{"formula": "C14H20O2", "sg": "P2_1/c", "xc": "r2SCAN+rVV10", "distance to the convex hull [meV/atom]": 141, "cohesive energy per atom [eV atom⁻¹]": 4.63, "mass density [g/cm3]": 1.16}
{"formula": "Mo3NiRh4", "sg": "I4/mmm", "xc": "r2SCAN", "modulus of rigidity [GPa]": 131, "Young modulus [GPa]": 340, "transverse contraction ratio": 0.30, "mass density [g/cm3]": 11.3, "bulk modulus under hydrostatic loading [GPa]": 281, "universal elastic anisotropy (A_U)": 0.68}
{"formula": "Cs2Li2UTe4", "sg": "C2/m", "xc": "r2SCAN+rVV10", "VB1–VB2 splitting in the spin channel of the VBM [eV]": 0.46}
{"formula": "La4In3Ge", "sg": "Pmm2", "xc": "r2SCAN", "average net Bader charge per La atom [e]": 1.31, "average net Bader charge per In atom [e]": -1.23, "average net Bader charge per Ge atom [e]": -1.54}